Calculated properties

Formula, Case, Theory, Remark, ΔE_ads (negative means binding) [eV]
SiMe2Cl2 adsorbed on bare W(110), "coverage 0.88 per nm², intact", r²SCAN+rVV10, "this method missed its lab check; at best metastable, as a reacted form is lower in r2SCAN+rVV10", -0.84